| crystal | system | theory | remark | electric quadrupole coupling constant C_Q of the O-17 nucleus [MHz] | quadrupolar asymmetry |
|---|---|---|---|---|---|
| amorphous Ga-Zn oxide (Ga:Zn = 1:1) | O atom (bonded to 1 Ga and 3 Zn; to 4 Zn without the defect; 2.68 Å from the defect) at an O vacancy holding one H (charge -1; as H on metal; the missing O was bonded to 1 Ga and 3 Zn; nearest metals Ga at 1.5 Å, Zn at 1.7 Å, Zn at 1.8 Å, Zn at 2.0 Å and Ga at 3.3 Å) | DFT (r2SCAN) | such values missed their lab check; a learned potential made the glass; metals trap two of the electrons, and in HSE06 such forms are almost never as stable as charge +1 | 1.69 | 0.08 |